Simulation summary

r2SCAN+D4 run on ordered AlSb₀.₇₅As₀.₂₅ (P2₁, #4) finished: energy of mixing from AlAs and AlSb in the Pa-3 structure = 19.91 meV/atom